Computed values

Q: What does r²SCAN+rVV10 give for C18H12F3NO3 (P-1)?
A: The average net Bader charge per C atom is 0.33 e, the average net Bader charge per H atom is 0.08 e, the average net Bader charge per O atom is -1.19 e, the average net Bader charge per N atom is -1.31 e and the average net Bader charge per F atom is -0.68 e.

Task: estimate the r²SCAN result for SrPd2O4 (I41/a).
Answer: second-order elastic constant C16 18.5 GPa